DFT (r2SCAN) predicts that Ag3Te4Ti [P-43m] has a density of 5.450 g/cm³, a mean distance to the nearest neighbour of 2.701 Å, a lattice constant a of 6.453 Å and a mean distance from the Te site to its 4 nearest neighbours of 2.734 Å. DFT (r2SCAN) gives SrCdBiF [P4/nmm] a lowest optical phonon at the zone centre (negative if imaginary) of 42.48 cm⁻¹. SevenNet-0 (machine-learned potential) gives GaSiTi [Cmcm] ((001)-plane biaxial strain: +1.2%) a lowest optical phonon at the zone centre (negative if imaginary) of 62.33 cm⁻¹. DFT (PBEsol) gives F6GaNb [Fm-3m] (remark: without LO-TO splitting) a highest zone-center phonon frequency of 659 cm⁻¹.